Simulation summary

| Crystal | Case | Functional | Remark | Segregation energy from a substitutional site in bulk Ru (negative if bound) [eV] |
|---|---|---|---|---|
| indium impurity at the CSL Σ7 (21-30)[0001] symmetric tilt boundary in close-packed hexagonal ruthenium | substituting on the most open Ru site, one solute atom per 0.61 nm² | DFT-r2SCAN | this method missed its lab check | -1.81 |